ScGaN2 (P3m1, trigonal), +5.4% [11-20]/[0001] shear strain / PBEsol / mean electron effective mass: 0.26 electron masses
WMoS4 (P-6m2, hexagonal), (0001) biaxial strain, ε = +3% / optB88-vdW / mean electron effective mass: 0.62 electron masses
Ca2TiPbO6 (P4/mmm, tetragonal) / PBE (remark: doubtful: the gap is so narrow that the bands may be inverted) / mean electron effective mass: 0.21 electron masses
Pt3ZnO6 (Cmmm, orthorhombic), +1.5% [100] uniaxial strain / PBEsol (remark: doubtful: the gap is so narrow that the bands may be inverted) / mean electron effective mass: 0.61 electron masses
In2GaAl2P5 (R3m, rhombohedral), (10-10) biaxial strain, ε = -0.5% / PBEsol / mean electron effective mass: 0.14 electron masses
Pb2HfSnO6 (C2/m, monoclinic) / r2SCAN / mean electron effective mass: 0.33 electron masses
InGaO3 (R-3, rhombohedral), -0.8% [1-100] uniaxial strain / PBE / mean electron effective mass: 0.17 electron masses
BiTaO4 (I41/a, tetragonal) / WC / mean electron effective mass: 1.15 electron masses
Pb3ZrTi2O9 (P4mm, tetragonal), (001) biaxial strain, ε = +1.5% / PBE / mean electron effective mass: 0.93 electron masses
Pb3HfZr2O9 (P3m1, trigonal), (0001) biaxial strain, ε = +3% / LAK / mean electron effective mass: 0.40 electron masses
Ga2TeSe (P3m1, trigonal) / PBE+D3(BJ) / mean electron effective mass: 0.08 electron masses
BeCd3S2Se2 (P3m1, trigonal), (11-20) biaxial strain, ε = +1% / PW91 / mean electron effective mass: 0.13 electron masses
Al2B2N3As (Pmm2), at 8 GPa / rVV10 (remark: doubtful: the gap is so narrow that the bands may be inverted) / mean electron effective mass: 0.14 electron masses
Ba3Ti2SnO9 (Pmm2, orthorhombic) / PBE / mean electron effective mass: 1.54 electron masses
Pb2ZrTiO6 (Pmm2, orthorhombic), +2.4% (010) biaxial strain, out-of-plane dimension fixed / LDA (remark: doubtful) / mean electron effective mass: 0.48 electron masses
Ge2SSe (Pmn21, orthorhombic) / rVV10 (remark: doubtful) / mean electron effective mass: 0.32 electron masses
YIn2N3 (P-3m1, trigonal) / LDA / mean electron effective mass: 0.12 electron masses
Al5P4As (Cm, monoclinic) / SCAN (remark: doubtful) / mean electron effective mass: 0.32 electron masses
HfGeSi2O8 (Pmmm, orthorhombic), +3.6% [100] uniaxial strain / PBE / mean electron effective mass: 0.36 electron masses
cubic CdTe / GLLB-SC / mean electron effective mass: 0.09 electron masses [experimental value: electron mass 0.11 m_e (density-of-states)]
Mg5S3Se2 (R3m, rhombohedral) / r2SCAN / mean electron effective mass: 0.25 electron masses
Pb2HfTiO6 (P4mm) / PBEsol / mean electron effective mass: 0.82 electron masses
Rb2PtC2 (P-3m1) / optB88-vdW / mean electron effective mass: 0.30 electron masses
KNbO3 (Pm-3m), -0.8% uniaxial strain along [111] / rev-vdW-DF2 / mean electron effective mass: 0.38 electron masses